DFT results

compound, space group, method, density [g/cm³], E_coh per atom [eV/atom]
K2SiN2, I-42d, r²SCAN, 2.78, 3.70